Calculated properties

With HISS, we obtain for a Si dangling bond bonded to three C atoms near the interface between nitrided SiO$_2$ and the polar faces of 4H-SiC (0.7 Å into the 4H-SiC from interface 1, the Si face, (0001), of 4H-SiC against nitrided SiO2) (remark: one site in one model; the same calculation in HSE06 failed its lab check) a transition level above valence band of 4H-SiC (+1/0) of 1.82 eV and a transition level above valence band of 4H-SiC (0/-1) of 3.31 eV.